compound & space group & system & method & surface energy σ [J/m2] \\
\hline
MnCoB3 & Cmcm & (010) face & r²SCAN & 1.64 \\